DFT results

| Crystal | Symmetry | System | Theory | Remark | Result |
|---|---|---|---|---|---|
| zinc-blende GaAs | F-43m | Ga on As's site next to N on As's site, charge 0, spin 1, about Cs symmetry | PBEsol on HSE06 geometries | the ground state is unsure | sum of As atomic spin populations 0.79 electrons; sum of Ga atomic spin populations 1.21 electrons; sum of N atomic spin populations 0.00 electrons |
| tetragonal GeO2 | - | N_O–As_Ge complex, charge state +1, total spin 1/2, point group approx. Cs | PBEsol on HSE06 geometries | - | sum of As atomic spin populations -0.01 electrons; sum of Ge atomic spin populations -0.01 electrons; sum of N atomic spin populations 0.75 electrons; sum of O atomic spin populations 0.28 electrons |